Simulation summary

Crystal & Case & Functional & Remark & Energy of the heaped or upright form less the flat-lying form [eV] \\
\hline
cluster of 4 Co atoms on a MoSe2 monolayer & unreacted on the surface & r2SCAN+rVV10 & this method missed its lab check; rests on an intact structure that is metastable against reacting with the surface & -0.70 \\
a 3-atom Sn cluster on α-cristobalite SiO2(101) with 4.9 F per nm² & unreacted with the surface & DFT (PBEsol) & the same calculation in r2SCAN+rVV10 missed its lab check & 0.04 \\
a 4-atom Ag cluster on Cu(100) & unreacted with the surface & RPBE & the same calculation in r2SCAN+rVV10 missed its lab check & 0.61 \\
Ir3 cluster on Pt(111) & unreacted on the surface & RPBE & the same calculation in r2SCAN+rVV10 missed its lab check & 0.79 \\